Simulation summary

Formula, Functional, Remark, n-type barrier height [eV], p-type barrier height [eV]
I4/mmm Mn2Au(001) on Pmn21 Ag3PS4(110), r2SCAN+rVV10 with HSE06 band edges, this method failed a lab check: a barrier's change between two metals on one substrate, 0.857, 1.44
pyrite-type PdAs2(100)/hexagonal YCuO2(11-22) Schottky contact, r2SCAN+rVV10 with HSE06 band edges, this method failed a lab check: a barrier's change between two metals on one substrate, 2.53, 1.40